[r2SCAN] KZnIn6 (#123): calculated band gap = 0.0 eV
[HSE06] Ca2IClF2 (#99): calculated band gap = 5.1 eV
[r2SCAN+U] Ce2AtBr5 (#6): calculated band gap = 1.7 eV
[HSE06] K2SrThSe4 (#10): calculated band gap = 2.8 eV
[HSE06] CdCON2H4Cl2 (#2): calculated band gap = 5.3 eV
[HSE06] Fe2NiAuN (#123): calculated band gap = 0.0 eV
[HSE06] NaMoH2F8 (#66): calculated band gap = 2.3 eV
[r2SCAN+rVV10] CsEuPSe4 (#11): calculated band gap = 0.1 eV
[r2SCAN] Ti6Mn5Ir (#71): calculated band gap = 0.0 eV
[HSE06] CsZr2(AsO4)3 (#167): calculated band gap = 6.6 eV
[r2SCAN] PbPaF6 (#225): calculated band gap = 1.6 eV
[HSE06] Na2MgPuS4 (#10): calculated band gap = 2.0 eV
[HSE06] Bi2CuF12 (P-1): calculated band gap = 2.8 eV
[HSE06] C21H14BrFO2S (#2): calculated band gap = 3.3 eV
[HSE06] GeOF2 (#12): calculated band gap = 6.1 eV
[r2SCAN] Au4In2Ga (Cmcm): calculated band gap = 0.0 eV